Simulation summary

Ca4P2Te in I-42d; r2SCAN and r2SCAN+rVV10 (remark: signs depend on the cell's orientation); 41 component of the linear electro-optic tensor r -1.31 pm/V; 63 component of the linear electro-optic tensor r -1.15 pm/V
K3WO(SH)S3 in Pmn21; r2SCAN and r2SCAN+rVV10 (remark: signs depend on the cell's orientation); 13 component of the linear electro-optic tensor r -1.75 pm/V; 51 component of the linear electro-optic tensor r -1.13 pm/V; 42 component of the linear electro-optic tensor r 0.97 pm/V; 23 component of the linear electro-optic tensor r -0.91 pm/V; 33 component of the linear electro-optic tensor r 0.01 pm/V